Calculated properties

At the PBEsol level, Ti3Ir4 (I4/mmm) shows an atomic volume of 14.7 A^3/atom.

According to PET-OMAD-S (machine-learned potential), IrY4Te3 (I4/mmm) has an atomic volume of 26.7 A^3/atom.